First-principles data

Calculations on NbRu5Ge4 [P4/mmm] with r²SCAN yield an average volume per atom of 14.0 Å³/atom.

With vdW-DF-cx, we obtain for iron(III) iodide [R-3] a largest on-site spin moment of 3.449 μ_B.

Calculations on ScGe2SbTe5 [P3m1] with DFT-LDA (remark: doubtful: it includes the strain energy of another functional's geometry) yield an E_f of -0.39 eV per atom.

Calculations on PdNiCuSn [Pmmm] with N12 yield an E_f of -0.35 eV per atom.

With TASK, we obtain for SrCaPd2O6 [Amm2] (-2.4% uniaxial strain along [010]) a theoretical min. direct gap of 0.960 eV.

With GGA-PBEsol, we obtain for PtPd5As [P4/mmm] (+0.75% biaxial strain in the (001) plane) a density of states N(E) averaged over approximately E_F ± 0.2 eV of 0.715 states/eV per atom, an E_strained − E_unstrained of 1.160 meV/atom and an average in-plane normal stress (+ tensile, − compressive) of 1.625 GPa.

Calculations on ordered Ba0.25Sr0.25Ca0.5Se2 [P422] with SCAN (remark: doubtful: it includes the strain energy of another functional's geometry) yield an E_f of -1.51 eV per atom.

With revM06, we obtain for LaSnTe3 [P-31m] a theoretical min. direct gap of 2.436 eV.

Calculations on Cu6CoNi [P-6m2] with v2-sregTM yield a magnetic moment per atom of 0.20 Bohr magnetons per atom.

Calculations on Nb7Mo [P4/mmm] (+1.5% biaxial strain in the (110) plane, other dimensions held) with HSE (remark: doubtful) yield an E_strained − E_unstrained of 9.589 meV/atom.

Calculations on InSbSe2 [R3m] with r2SCAN+rVV10 (remark: doubtful) yield an effective mass of electrons of 0.22 mₑ.

Calculations on AcCuTeO6 [P312] with rSCAN yield a largest on-site spin moment of 0.959 μ_B.

Calculations on 3R-MoS2 [R3m] (+1.5% shear strain between [1-100] and [0001]) with HSE06+D3 yield an avg. NN distance r_NN of 2.380 Å, a shortest center-to-vertex distance in the Mo coordination polyhedron of 2.380 Å and a longest Mo–neighbour distance in the first coordination sphere of 2.382 Å.

With PBEsol+D3(BJ), we obtain for Ag4Sn [C2/m] (+3.6% biaxial strain in the (100) plane) a theoretical energy band gap of 0.00 eV.

With GGA-PBEsol, we obtain for TlHF2 [R-3m] an ε(0) of 12.3.

With Stillinger-Weber (force field), we obtain for ordered Hg0.5Zn0.5Se0.5Te0.5 [Pmm2] a modulus of rigidity (Hill average) of 20.52 GPa, a Young's modulus (Voigt–Reuss–Hill average) of 54.86 GPa, a ν_VRH of 0.337, a longitudinal acoustic velocity (polycrystalline average) of 3.451 km s⁻¹, a speed of sound (shear waves, polycrystal) of 1.712 km s⁻¹ and a θ_D from elastic constants of 188.3 K.

Calculations on Co2PtAl4 [R-3m] with optPBE-vdW yield an average volume per atom of 13.9 Å³/atom.

Calculations on SrCdH4F8 [F222] with DD-PBE0 yield a theoretical min. direct gap of 11.35 eV.

With rVV10, we obtain for C4H4N8 [P21/c] (at 0.5 GPa) an effective mass of electrons of 1.60 mₑ.

With vdW-DF-cx, we obtain for ordered AlTe0.5Se0.5 [Ima2] a density of states N(E) averaged over approximately E_F ± 0.4 eV of 0.084 states/eV per atom.

With GGA-PBEsol, we obtain for Fe2PtAl3 [P4/mmm] an E_f of -0.59 eV per atom.

Calculations on AuGaSe2 [R-3m] with GGA-PBEsol (remark: without LO-TO splitting) yield a highest Γ-point phonon frequency of 265 cm^-1.

With AM05, we obtain for SnPt2SeS2 [C2/m] a density of states N(E) averaged over approximately E_F ± 0.4 eV of 0.240 states/eV per atom.

With MACE-MPA-0 (machine-learned potential), we obtain for lanthanum orthoantimonate [I4_1/a] an average volume per atom of 14.7 Å³/atom.

Calculations on Nb2SiSTe [P3m1] with rev-vdW-DF2 yield a density of states N(E) averaged over approximately E_F ± 0.2 eV of 0.365 states/eV per atom.

With HSE, we obtain for Ca4Ir4Ga2SiGe [I4mm] an E_f of -0.76 eV per atom.

Calculations on SrAgTeCl [P4/nmm] with PET-OMat-S (machine-learned potential) yield an elastic stiffness constant C44 of 5.06 GPa and a ν_VRH of 0.371.

With PET-OMat-S (machine-learned potential), we obtain for Y4SeO2 [R-3m] (+0.5% biaxial strain in the (11-20) plane) an E_strained − E_unstrained of 0.528 meV/atom and an average in-plane normal stress (+ tensile, − compressive) of 0.826 GPa.

With MACE-MPA-0 (machine-learned potential), we obtain for Fe4Co5 [I4/mmm] a bulk modulus of 208 GPa.

Calculations on Ti5V [Amm2] with GGA-PBEsol yield a density of states N(E) averaged over approximately E_F ± 0.2 eV of 1.266 states/eV per atom.

Calculations on CdCu6In [P-6m2] with r²SCAN yield an average volume per atom of 13.7 Å³/atom.

With GGA-PBEsol, we obtain for Cu2CdSiSSe3 [Cm] a bulk modulus of 73 GPa.